Compound & Space group & Method & Result \\
\hline
Fe$_{2}$NiPt$_{5}$ & Pbam & r2SCAN meta-GGA & E$_{f}$ -0.29 eV atom⁻¹ \\
LaLuO3 & R-3 & r2SCAN meta-GGA & average electron effective mass 0.70 m0 \\